According to r2SCAN+U, Ca3Co4O9 [P1] has an effective mass of electrons along the crystallographic a axis of 11 m0.